First-principles data

1. Mn–Mo pair (neutral atoms, isolated), lowest-lying state found, unrestricted orbitals: scalar-relativistic CCSD(T) (remark: unlike r2SCAN's) Nα − Nβ at R = 0.5 Å 3
2. Be–Ba pair (neutral atoms, isolated), lowest-lying state found, unrestricted orbitals: scalar-relativistic Hartree-Fock (remark: unlike r2SCAN's) Nα − Nβ at R = 0.2 Å 2, Nα − Nβ at R = 0.25 Å 2, Nα − Nβ at R = 0.5 Å 4, Nα − Nβ at R = 0.7 Å 4, Nα − Nβ at R = 2.6 Å 0.00